Simulation summary

crystal; space group; case; experiment; method; remark; result
PdNiAg2; Pmmm; +1.6% biaxial strain in the (010) plane; -; GGA-PBE; -; "density of states within about 0.2 eV of the Fermi level 1.000 states/eV per atom; spin polarisation near the Fermi level -59.22 %; largest spin moment on one atom 0.446 μB; energy relative to the unstrained cell 2.226 meV/atom; mean in-plane stress, positive in tension 1.241 GPa"
Rh₂MnGe; Fm3̄m; constrained to the MnCo₂Ge lattice; unstrained Rh2MnGe (L21, Fm-3m): saturation moment per atom 1.07 μB (spontaneous magnetisation at 4.2 or 5 K); LAK; -; magnetic moment 1.3 μB/atom
hexagonal BiNa₃; P6₃/mmc; -; formation enthalpy -45.5 kcal/mol (hexagonal, 298 K); r²SCAN; -; formation energy -0.4 eV/atom
Al2PCl2Br; P2/m; +3% shear strain between [001] and [010]; -; PBE+D3(BJ); doubtful: the cell may not be fully relaxed; lowest optical phonon at the zone centre (negative if imaginary) 15.90 cm⁻¹